[r²SCAN] monoclinic zirconia (P2₁/c, no. 14), F–Al complex (F_{O}–Al_{Zr}), charge 0, on the O site with 3 Zr at 2.05 to 2.16 Å, atom: Zr with 6 O at 2.04 to 2.25 Å and 1 F at 2.20 Å, 2.2 Å from the defect: ground-state Bader charge of Zr = 2.67 e, shift in the QTAIM atomic charge of Zr from its value in the defect-free crystal = 0.01 e